DFT results

When the reaction W-O + H2 → W-H + H-O of one molecule with one W-O bond in a-WO₃ (at one 1.69 Å bond picked as typical, with the attacked W bonded to 5 O, and the leaving O to 1 W, at the transition state) is calculated with r2SCAN+rVV10 (remark: a learned potential made the glass; its cells are open ones, with large voids; reducing the cations instead may be far more favourable; the attacked bond doesn't fully break), the imaginary-mode wavenumber with the rest of the host held rigid is 1445 cm⁻¹, the interatomic distance from the attacked W center to the leaving-group O is 1.81 Å, the separation between the W under attack and the incoming molecule's attacking H is 1.93 Å, the H···H distance (attacking atom of the molecule to transferred atom) is 1.13 Å and the internuclear distance r from the migrating H to the leaving-group O is 1.18 Å.

We ran PBE0-D3(BJ)/SMD//B3LYP-D4 on the breaking of the Al-P bond in a cluster model of AlP, Al(OH)₂(H₂O)-PH₂, on reaction with HBr in the aqueous phase (3 more waters included explicitly, 1 mol dm⁻³ etchant with its components already associated, metal first takes up the new ligand) (remark: this method missed its lab check; the metal has fewer neighbors than in many solids, so may react far more easily than its film; the metal may hold too few waters; ωB97M-V's barriers on metals are below measured ones) and found that its ΔG‡ at 25 °C (maximum rise in G from the reactants or any prior minimum) is 35.2 kJ/mol and its common logarithm of the transition-state theory (TST) rate per bond per second with 1 molar pre-associated etchant at 25 °C is 6.6.